Computed values

NiSi (P6$_{3}$/mmc), wurtzite starting geometry; PBE; density: 4.648 g/cm³; mean distance to the nearest neighbour: 2.254 Å; lattice constant a: 3.985 Å; lattice constant c: 4.508 Å; shortest distance from Ni to another atom: 2.254 Å; vs expt.: NiSi (Pnma): density = 5.93 g/cm³